DFT results

Ba2Y(BO3)2Cl (P21/m, no. 11) / DD-r²SCANH with spin-orbit coupling / smallest vertical gap relative to the band gap Eg, both from DD-r2SCANH: 0.10 eV
KInO2 (R-3m, no. 166) / DD-r²SCANH with spin-orbit coupling / smallest vertical gap relative to the band gap Eg, both from DD-r2SCANH: 0.15 eV
SiB3 (silicon triboride) (Imma, no. 74) / DD-r²SCANH / smallest vertical gap relative to the band gap Eg, both from DD-r2SCANH: 0.04 eV
Cd3Zn2TeSe4 (Imm2, no. 44) / DD-r²SCANH with spin-orbit coupling / smallest vertical gap relative to the band gap Eg, both from DD-r2SCANH: 0.00 eV